{"compound": "PuCu₂RbBr₆", "space_group": "R-3", "method": "r2SCAN+rVV10", "distance between the nearest copper and bromine atoms [Å]": 2.35, "distance between the nearest plutonium and bromine atoms [Å]": 2.88, "distance between the nearest rubidium and bromine atoms [Å]": 3.37}
{"compound": "CrAlIn₂O₆", "space_group": "R3", "method": "r2SCAN+U", "distance between the nearest aluminum and oxygen atoms [Å]": 1.89, "distance between the nearest chromium and oxygen atoms [Å]": 1.98, "distance between the nearest indium and oxygen atoms [Å]": 2.10}
{"compound": "Na2SrCl4", "space_group": "Cmcm", "method": "r2SCAN+rVV10", "distance between the nearest sodium and chlorine atoms [Å]": 2.70, "distance between the nearest strontium and chlorine atoms [Å]": 2.87}
{"compound": "GaZn₂NaO₄", "space_group": "I-42m", "method": "r²SCAN", "distance between the nearest gallium and oxygen atoms [Å]": 1.85, "distance between the nearest zinc and oxygen atoms [Å]": 1.99, "distance between the nearest sodium and oxygen atoms [Å]": 2.23}
{"compound": "Ti₅HfC₅", "space_group": "C2/m", "method": "r²SCAN", "distance between the nearest titanium and carbon atoms [Å]": 2.04, "distance between the nearest hafnium and carbon atoms [Å]": 2.20}
{"compound": "Cd₂AcLiO₄", "space_group": "Cmcm", "method": "r²SCAN", "distance between the nearest lithium and oxygen atoms [Å]": 1.88, "distance between the nearest cadmium and oxygen atoms [Å]": 2.22, "distance between the nearest actinium and oxygen atoms [Å]": 2.58}
{"compound": "Sc₂GeTe", "space_group": "R-3m", "method": "r²SCAN", "distance between the nearest scandium and germanium atoms [Å]": 2.73, "distance between the nearest scandium and tellurium atoms [Å]": 3.00}
{"compound": "Zn₂Pt₃Sc", "space_group": "P-3m1", "method": "r²SCAN", "distance between the nearest platinum and zinc atoms [Å]": 2.57, "distance between the nearest scandium and platinum atoms [Å]": 2.73}
{"compound": "CuK₂Br₄", "space_group": "P4/mmm", "method": "r2SCAN+U+rVV10", "distance between the nearest copper and bromine atoms [Å]": 2.43, "distance between the nearest potassium and bromine atoms [Å]": 3.36}
{"compound": "Cr₄GaCoS₈", "space_group": "F-43m", "method": "r²SCAN", "distance between the nearest cobalt and sulfur atoms [Å]": 2.28, "distance between the nearest gallium and sulfur atoms [Å]": 2.30, "distance between the nearest chromium and sulfur atoms [Å]": 2.38}
{"compound": "AlCo₂Ca₂C", "space_group": "Immm", "method": "r²SCAN", "distance between the nearest cobalt and carbon atoms [Å]": 1.77, "distance between the nearest cobalt and aluminum atoms [Å]": 2.38, "distance between the nearest calcium and carbon atoms [Å]": 2.62}
{"compound": "CuTlSb₂S₄", "space_group": "Cmcm", "method": "r²SCAN", "distance between the nearest copper and sulfur atoms [Å]": 2.26, "distance between the nearest antimony and sulfur atoms [Å]": 2.72, "distance between the nearest thallium and sulfur atoms [Å]": 3.15}
{"compound": "Y₃Si₂", "space_group": "P4/mbm", "method": "r²SCAN", "smallest silicon–silicon separation d_min [Å]": 2.47, "distance between the nearest yttrium and silicon atoms [Å]": 3.01}
{"compound": "SnZr₅", "space_group": "P-62m", "method": "r²SCAN", "smallest zirconium–zirconium separation d_min [Å]": 3.07, "distance between the nearest zirconium and tin atoms [Å]": 3.12}
{"compound": "GaInCaO₄", "space_group": "Cmcm", "method": "r²SCAN", "distance between the nearest gallium and oxygen atoms [Å]": 1.83, "distance between the nearest indium and oxygen atoms [Å]": 2.04, "distance between the nearest calcium and oxygen atoms [Å]": 2.33}
{"compound": "Rh₂MnCr", "space_group": "Cmmm", "method": "r²SCAN", "distance between the nearest chromium and rhodium atoms [Å]": 2.65, "distance between the nearest manganese and rhodium atoms [Å]": 2.65}
{"compound": "CuF₂", "space_group": "C2/m", "method": "r2SCAN+U", "distance between the nearest copper and fluorine atoms [Å]": 1.91}
{"compound": "RbKO₄", "space_group": "C2/m", "method": "r²SCAN", "smallest oxygen–oxygen separation d_min [Å]": 1.33, "distance between the nearest potassium and oxygen atoms [Å]": 2.72, "distance between the nearest rubidium and oxygen atoms [Å]": 2.80}
{"compound": "La3Ge2Cl", "space_group": "Immm", "method": "r²SCAN", "distance between the nearest lanthanum and chlorine atoms [Å]": 3.07, "distance between the nearest lanthanum and germanium atoms [Å]": 3.07}
{"compound": "NiMgKCl₆", "space_group": "C2", "method": "r2SCAN+U+rVV10", "distance between the nearest nickel and chlorine atoms [Å]": 2.25, "distance between the nearest magnesium and chlorine atoms [Å]": 2.41, "distance between the nearest potassium and chlorine atoms [Å]": 3.06}
{"compound": "AgCu₂Ca₂", "space_group": "C2/c", "method": "r²SCAN", "smallest copper–copper separation d_min [Å]": 2.44, "distance between the nearest copper and silver atoms [Å]": 2.67, "distance between the nearest calcium and copper atoms [Å]": 3.02}
{"compound": "In₄Mn₃Cl₁₀", "space_group": "I4/mmm", "method": "r2SCAN+U+rVV10", "distance between the nearest manganese and chlorine atoms [Å]": 2.47, "distance between the nearest indium and chlorine atoms [Å]": 3.07}
{"compound": "Ag₅Pt₅Ba₂", "space_group": "Pmmm", "method": "r²SCAN", "distance between the nearest platinum and silver atoms [Å]": 2.76, "smallest silver–silver separation d_min [Å]": 2.81, "distance between the nearest barium and silver atoms [Å]": 3.19}
{"compound": "MgCa₂Sr₃", "space_group": "Cmmm", "method": "r²SCAN", "distance between the nearest strontium and magnesium atoms [Å]": 3.63, "distance between the nearest strontium and calcium atoms [Å]": 3.81}